Computed values

| formula | case | functional | remark | energy of mixing from Ga2SeS and Ga2TeS as such sheets [meV/atom] |
|---|---|---|---|---|
| ordered GaTe0.125Se0.375S0.5 | 2D form | DFT (r2SCAN) | doubtful: the cell and its end members may not have kept one structure | -0.601 |